First-principles data

Cs2Ce2Te5 (Cmce) by r²SCAN+rVV10 -> modulus of rigidity (G) 11 GPa, modulus of elasticity in tension 30 GPa
N3SO2F (fluorosulfuryl azide) (P212121) by r²SCAN+rVV10 -> modulus of rigidity (G) 4 GPa, modulus of elasticity in tension 10 GPa
Li2CuSb (F-43m) by DFT-PBEsol -> modulus of rigidity (G) 39 GPa, modulus of elasticity in tension 97 GPa
Sb4SeS2 (R-3m) by r²SCAN+D4 -> modulus of rigidity (G) 19 GPa, modulus of elasticity in tension 48 GPa
Zr2Co2In (P4/mbm) by DFT (r2SCAN) -> modulus of rigidity (G) 61 GPa, modulus of elasticity in tension 157 GPa
YRhGa3Ge (I4/mmm) by DFT (r2SCAN) -> modulus of rigidity (G) 44 GPa, modulus of elasticity in tension 114 GPa
Ho4PdZn3 (P4/mmm) by DFT (r2SCAN) -> modulus of rigidity (G) 36 GPa, modulus of elasticity in tension 94 GPa
TlCuHfS3 (Cmcm) by DFT (r2SCAN) -> modulus of rigidity (G) 28 GPa, modulus of elasticity in tension 71 GPa
NiSO4 (nickel sulfate) (Cmcm) by r²SCAN+U -> modulus of rigidity (G) 59 GPa, modulus of elasticity in tension 146 GPa
Cr8O21 (P1) by DFT (r2SCAN) -> modulus of rigidity (G) 17 GPa, modulus of elasticity in tension 42 GPa
rutile MnF2 (P42/mnm) by r²SCAN+U -> modulus of rigidity (G) 30 GPa, modulus of elasticity in tension 80 GPa [lab value: shear modulus = 29.99 GPa (rutile, 293 K, Hill average of single-crystal constants, pulse ultrasonic)]
CoPt3 (Pm-3m) by DFT (r2SCAN) -> modulus of rigidity (G) 97 GPa, modulus of elasticity in tension 257 GPa
FeB-type HfSi (Pnma) by DFT (r2SCAN) -> modulus of rigidity (G) 103 GPa, modulus of elasticity in tension 255 GPa
Hf3ZrN2 (Pm) by DFT (r2SCAN) -> modulus of rigidity (G) 112 GPa, modulus of elasticity in tension 281 GPa
LiVO3 (P21/c) by DFT (r2SCAN) -> modulus of rigidity (G) 24 GPa, modulus of elasticity in tension 62 GPa
AgCrF6 (P-1) by DFT (r2SCAN) -> modulus of rigidity (G) 16 GPa, modulus of elasticity in tension 41 GPa
Mg3Ga2Se6 (R3) by r²SCAN+rVV10 -> modulus of rigidity (G) 17 GPa, modulus of elasticity in tension 44 GPa
trirutile-type nickel antimonate by r²SCAN+U -> modulus of rigidity (G) 103 GPa, modulus of elasticity in tension 263 GPa
CoZn4 (P213) by DFT (r2SCAN) -> modulus of rigidity (G) 40 GPa, modulus of elasticity in tension 106 GPa
Sc3Bi2Te (C2/m) by r²SCAN+rVV10 -> modulus of rigidity (G) 40 GPa, modulus of elasticity in tension 99 GPa
Co5Ga6 (Immm) by DFT (r2SCAN) -> modulus of rigidity (G) 79 GPa, modulus of elasticity in tension 202 GPa
HfZnAl (Imma) by DFT (r2SCAN) -> modulus of rigidity (G) 93 GPa, modulus of elasticity in tension 224 GPa
CaLaFeTaO6 (Pc) by r²SCAN+U -> modulus of rigidity (G) 60 GPa, modulus of elasticity in tension 160 GPa
Pr2Co15Al2 (R-3m) by DFT (r2SCAN) -> modulus of rigidity (G) 51 GPa, modulus of elasticity in tension 138 GPa
ScNbGe (P4/nmm) by DFT (r2SCAN) -> modulus of rigidity (G) 44 GPa, modulus of elasticity in tension 117 GPa
Pd5BiSe2 (I4/mmm) by DFT (r2SCAN) -> modulus of rigidity (G) 15 GPa, modulus of elasticity in tension 39 GPa
Ti4As3 (I-43d) by r²SCAN+rVV10 -> modulus of rigidity (G) 80 GPa, modulus of elasticity in tension 203 GPa
KTl(CN)4 (potassium tetracyanothallate(III)) (I41/a) by r²SCAN+rVV10 -> modulus of rigidity (G) 5 GPa, modulus of elasticity in tension 14 GPa
Sc3AsTe3 (P21/m) by r²SCAN+rVV10 -> modulus of rigidity (G) 33 GPa, modulus of elasticity in tension 81 GPa
PtAu3 (R-3m) by DFT (r2SCAN) -> modulus of rigidity (G) 32 GPa, modulus of elasticity in tension 90 GPa
CaMn2Ge2 (I4/mmm) by DFT-PBEsol -> modulus of rigidity (G) 59 GPa, modulus of elasticity in tension 145 GPa
CuIn3Se5 (P1) by DFT (r2SCAN) -> modulus of rigidity (G) 18 GPa, modulus of elasticity in tension 46 GPa